DFT results

hydroxylated (0001) surface of wurtzite ZnO with 5.6 bridging OH groups per nm², surface O atom (bonded to Zn, and to Si of the adsorbate; accepting an H bond from O; 0.6 Å above the adsorbate-free surface's top heavy atom) beside reacted SiH2Cl2 (split into ClH2Si (on O) and Cl (on Zn)), at a coverage of 0.92/nm² | r2SCAN+rVV10 (remark: the slab has an unscreened polarization field; other products may be lower) | bond distance R(O–Zn): 1.96 Å | d(O–Si_ads): 1.59 Å | H-bond distance as acceptor, measured to the H on the donor O: 1.67 Å